Simulation summary

[LAK] AuGa (space group Pnma), relaxed using the r2SCAN functional, b the shortest axis and c the longest: specific Sharvin conductance, (001) plane = 0.422 ×10¹⁵ S/m², specific Sharvin conductance, (100) plane = 0.689 ×10¹⁵ S/m², specific Sharvin conductance, (010) plane = 0.492 ×10¹⁵ S/m², specific Sharvin conductance, (110) plane = 0.577 ×10¹⁵ S/m², specific Sharvin conductance, (101) plane = 0.608 ×10¹⁵ S/m², specific Sharvin conductance, (011) plane = 0.499 ×10¹⁵ S/m²
[DFT (r2SCAN)] BaIrP (space group P213), r2SCAN structure: specific Sharvin conductance, (001) plane = 0.190 ×10¹⁵ S/m², specific Sharvin conductance, (110) plane = 0.196 ×10¹⁵ S/m², specific Sharvin conductance, (111) plane = 0.205 ×10¹⁵ S/m²
[hybrid DFT (HSE06)] S phase (Al₂CuMg) (remark: not checked against measurements): specific Sharvin conductance, (111) plane = 0.652 ×10¹⁵ S/m², orientation-averaged ballistic conductance per unit area = 0.615 ×10¹⁵ S/m²
[LAK] Nb₂Be₁₇ (space group R3̄m), DFT-r2SCAN optimised crystal structure: specific Sharvin conductance, (0001) plane = 0.514 ×10¹⁵ S/m², specific Sharvin conductance, (101̄0) plane = 0.480 ×10¹⁵ S/m², specific Sharvin conductance, (112̄0) plane = 0.477 ×10¹⁵ S/m², specific Sharvin conductance, (101̄1) plane = 0.497 ×10¹⁵ S/m²
[hybrid DFT (HSE06)] ZrIrSi (space group Pnma), relaxed using the r2SCAN functional, b the shortest axis and c the longest: specific Sharvin conductance, (001) plane = 0.425 ×10¹⁵ S/m², specific Sharvin conductance, (100) plane = 0.321 ×10¹⁵ S/m², specific Sharvin conductance, (010) plane = 0.407 ×10¹⁵ S/m², specific Sharvin conductance, (110) plane = 0.371 ×10¹⁵ S/m², specific Sharvin conductance, (101) plane = 0.395 ×10¹⁵ S/m², specific Sharvin conductance, (011) plane = 0.422 ×10¹⁵ S/m²
[DFT-PBEsol] LaIr2Si2 (space group I4/mmm), r2SCAN structure: specific Sharvin conductance, (001) plane = 0.535 ×10¹⁵ S/m², specific Sharvin conductance, (100) plane = 0.324 ×10¹⁵ S/m², specific Sharvin conductance, (110) plane = 0.312 ×10¹⁵ S/m², specific Sharvin conductance, (101) plane = 0.369 ×10¹⁵ S/m², specific Sharvin conductance, (111) plane = 0.343 ×10¹⁵ S/m²
[LAK] SrSn (space group Cmcm), relaxed using the r2SCAN functional, c the shortest axis and b the longest: specific Sharvin conductance, (001) plane = 0.214 ×10¹⁵ S/m², specific Sharvin conductance, (100) plane = 0.159 ×10¹⁵ S/m², specific Sharvin conductance, (010) plane = 0.106 ×10¹⁵ S/m², specific Sharvin conductance, (110) plane = 0.159 ×10¹⁵ S/m², specific Sharvin conductance, (101) plane = 0.197 ×10¹⁵ S/m², specific Sharvin conductance, (011) plane = 0.204 ×10¹⁵ S/m²
[DFT-PBEsol] Y₂Pt (space group Pnma), relaxed using the r2SCAN functional, b the shortest axis and c the longest: specific Sharvin conductance, (111) plane = 0.398 ×10¹⁵ S/m²
[hybrid DFT (HSE06)] HfNi2Si2 (space group I4/mmm) (remark: not checked against measurements): specific Sharvin conductance, (001) plane = 0.912 ×10¹⁵ S/m², specific Sharvin conductance, (100) plane = 0.689 ×10¹⁵ S/m², specific Sharvin conductance, (110) plane = 0.659 ×10¹⁵ S/m², specific Sharvin conductance, (101) plane = 0.732 ×10¹⁵ S/m², specific Sharvin conductance, (111) plane = 0.671 ×10¹⁵ S/m², orientation-averaged ballistic conductance per unit area = 0.765 ×10¹⁵ S/m²
[DFT (r2SCAN)] Li₃Zn₂Sn₄ (space group P6₃/mmc), DFT-r2SCAN optimised crystal structure: specific Sharvin conductance, (0001) plane = 0.174 ×10¹⁵ S/m², specific Sharvin conductance, (101̄0) plane = 0.261 ×10¹⁵ S/m², specific Sharvin conductance, (112̄0) plane = 0.257 ×10¹⁵ S/m², specific Sharvin conductance, (101̄1) plane = 0.259 ×10¹⁵ S/m²
[hybrid DFT (HSE06)] Sr3Ir4Sn4 (space group I-43m), r2SCAN structure: specific Sharvin conductance, (001) plane = 0.257 ×10¹⁵ S/m², specific Sharvin conductance, (110) plane = 0.255 ×10¹⁵ S/m², specific Sharvin conductance, (111) plane = 0.246 ×10¹⁵ S/m²
[DFT-PBEsol] CaZn₁₁ (space group I4₁/amd), DFT-r2SCAN optimised crystal structure: specific Sharvin conductance, (001) plane = 0.294 ×10¹⁵ S/m², specific Sharvin conductance, (100) plane = 0.341 ×10¹⁵ S/m², specific Sharvin conductance, (110) plane = 0.334 ×10¹⁵ S/m², specific Sharvin conductance, (101) plane = 0.320 ×10¹⁵ S/m², specific Sharvin conductance, (111) plane = 0.329 ×10¹⁵ S/m²
[r2SCAN + spin-orbit coupling] CsCl-type MgAu, DFT-r2SCAN optimised crystal structure: specific Sharvin conductance, (001) plane = 0.799 ×10¹⁵ S/m², specific Sharvin conductance, (110) plane = 0.834 ×10¹⁵ S/m², specific Sharvin conductance, (111) plane = 0.878 ×10¹⁵ S/m²
[DFT-PBEsol] Sc₉Ni₅Ge₈ (space group Immm), r2SCAN-optimized geometry with lattice parameters a < b < c: specific Sharvin conductance, (111) plane = 0.387 ×10¹⁵ S/m²
[DFT-PBEsol] ZrIr (space group Cmcm), r2SCAN structure, axes a < c < b: specific Sharvin conductance, (001) plane = 0.366 ×10¹⁵ S/m², specific Sharvin conductance, (100) plane = 0.612 ×10¹⁵ S/m², specific Sharvin conductance, (010) plane = 0.228 ×10¹⁵ S/m², specific Sharvin conductance, (110) plane = 0.605 ×10¹⁵ S/m², specific Sharvin conductance, (101) plane = 0.555 ×10¹⁵ S/m², specific Sharvin conductance, (011) plane = 0.361 ×10¹⁵ S/m²
[LAK] YOsB2 (space group Pnma), r2SCAN structure, axes b < a < c: specific Sharvin conductance, (111) plane = 0.215 ×10¹⁵ S/m²
[r2SCAN + spin-orbit coupling] YPtAl (space group Pnma), r2SCAN structure, axes b < a < c: specific Sharvin conductance, (001) plane = 0.238 ×10¹⁵ S/m², specific Sharvin conductance, (100) plane = 0.365 ×10¹⁵ S/m², specific Sharvin conductance, (010) plane = 0.393 ×10¹⁵ S/m², specific Sharvin conductance, (110) plane = 0.397 ×10¹⁵ S/m², specific Sharvin conductance, (101) plane = 0.334 ×10¹⁵ S/m², specific Sharvin conductance, (011) plane = 0.361 ×10¹⁵ S/m²
[r2SCAN + spin-orbit coupling] D022 HfGa3 (space group I4/mmm) (remark: not checked against measurements): specific Sharvin conductance, (001) plane = 0.462 ×10¹⁵ S/m², specific Sharvin conductance, (100) plane = 0.522 ×10¹⁵ S/m², specific Sharvin conductance, (110) plane = 0.476 ×10¹⁵ S/m², specific Sharvin conductance, (101) plane = 0.521 ×10¹⁵ S/m², specific Sharvin conductance, (111) plane = 0.480 ×10¹⁵ S/m², orientation-averaged ballistic conductance per unit area = 0.495 ×10¹⁵ S/m²
[hybrid DFT (HSE06)] CrB-type VB (space group Cmcm) (remark: not checked against measurements): specific Sharvin conductance, (001) plane = 0.564 ×10¹⁵ S/m², specific Sharvin conductance, (100) plane = 0.432 ×10¹⁵ S/m², specific Sharvin conductance, (010) plane = 0.547 ×10¹⁵ S/m², specific Sharvin conductance, (110) plane = 0.448 ×10¹⁵ S/m², specific Sharvin conductance, (101) plane = 0.504 ×10¹⁵ S/m², specific Sharvin conductance, (011) plane = 0.564 ×10¹⁵ S/m²
[DFT-PBEsol] RuB2-type OsB₂, r²SCAN meta-GGA geometry, axes labelled b, c, a from longest to shortest: specific Sharvin conductance, (111) plane = 0.485 ×10¹⁵ S/m²
[hybrid DFT (HSE06)] HfNiAl (space group P-62m), r2SCAN structure: specific Sharvin conductance, (0001) plane = 0.585 ×10¹⁵ S/m², specific Sharvin conductance, (101̄0) plane = 0.0908 ×10¹⁵ S/m², specific Sharvin conductance, (112̄0) plane = 0.0903 ×10¹⁵ S/m², specific Sharvin conductance, (101̄1) plane = 0.509 ×10¹⁵ S/m²
[hybrid DFT (HSE06)] MnP-type PdSn, relaxed using the r2SCAN functional, b the shortest axis and c the longest: specific Sharvin conductance, (001) plane = 0.372 ×10¹⁵ S/m², specific Sharvin conductance, (100) plane = 0.455 ×10¹⁵ S/m², specific Sharvin conductance, (010) plane = 0.462 ×10¹⁵ S/m², specific Sharvin conductance, (110) plane = 0.483 ×10¹⁵ S/m², specific Sharvin conductance, (101) plane = 0.460 ×10¹⁵ S/m², specific Sharvin conductance, (011) plane = 0.451 ×10¹⁵ S/m²
[DFT-PBEsol] Mg₂Ru₅B₄ (space group Pbam), relaxed using the r2SCAN functional, c the shortest axis and b the longest: specific Sharvin conductance, (111) plane = 0.532 ×10¹⁵ S/m²
[DFT-PBEsol] La₇Pt₃ (space group P6₃mc), DFT-r2SCAN optimised crystal structure: specific Sharvin conductance, (0001) plane = 0.264 ×10¹⁵ S/m², specific Sharvin conductance, (101̄0) plane = 0.197 ×10¹⁵ S/m², specific Sharvin conductance, (112̄0) plane = 0.199 ×10¹⁵ S/m², specific Sharvin conductance, (101̄1) plane = 0.244 ×10¹⁵ S/m²